## gaseous CoCp(thf), name: (cyclopentadienyl)(tetrahydrofuran)cobalt
G0W0@ωB97X-D3(BJ)//ωB97X-D3(BJ) results
remark: not checked against measurements
binding energy of occupied level 25 counted down from the HOMO, degenerate levels counted once: 17.9 eV
binding energy of occupied level 26 counted down from the HOMO, degenerate levels counted once: 20.6 eV
binding energy of occupied level 27 counted down from the HOMO, degenerate levels counted once: 20.6 eV
binding energy of occupied level 28 counted down from the HOMO, degenerate levels counted once: 21.3 eV
binding energy of occupied level 29 counted down from the HOMO, degenerate levels counted once: 24.6 eV
binding energy of occupied level 30 counted down from the HOMO, degenerate levels counted once: 25.8 eV

## gaseous PCl2(NiPr2), name: dichloro(diisopropylamino)phosphine
G0W0@ωB97X-D3(BJ)//ωB97X-D3(BJ) results
remark: not checked against measurements
binding energy of occupied level 25 counted down from the HOMO, degenerate levels counted once: 25.8 eV
binding energy of occupied level 26 counted down from the HOMO, degenerate levels counted once: 28.8 eV

## gaseous Nb(NtBu)(NEt2)2, name: (tert-butylimido)bis(diethylamido)niobium
G0W0@ωB97X-D3(BJ)//ωB97X-D3(BJ) results
remark: not checked against measurements
binding energy of occupied level 25 counted down from the HOMO, degenerate levels counted once: 20.6 eV
binding energy of occupied level 26 counted down from the HOMO, degenerate levels counted once: 21.9 eV
binding energy of occupied level 27 counted down from the HOMO, degenerate levels counted once: 22.0 eV
binding energy of occupied level 28 counted down from the HOMO, degenerate levels counted once: 22.7 eV
binding energy of occupied level 29 counted down from the HOMO, degenerate levels counted once: 24.2 eV
binding energy of occupied level 30 counted down from the HOMO, degenerate levels counted once: 25.9 eV

## gaseous Mn(EtCp), name: (ethylcyclopentadienyl)manganese
G0W0@ωB97X-D3(BJ)//ωB97X-D3(BJ) results
remark: not checked against measurements
binding energy of occupied level 25 counted down from the HOMO, degenerate levels counted once: 20.3 eV
binding energy of occupied level 26 counted down from the HOMO, degenerate levels counted once: 22.2 eV
binding energy of occupied level 27 counted down from the HOMO, degenerate levels counted once: 24.6 eV
binding energy of occupied level 28 counted down from the HOMO, degenerate levels counted once: 26.8 eV

## gaseous SiCl2(OiPr), name: dichloro(isopropoxo)silicon
G0W0@ωB97X-D3(BJ)//ωB97X-D3(BJ) results
remark: not checked against measurements
binding energy of occupied level 25 counted down from the HOMO, degenerate levels counted once: 31.6 eV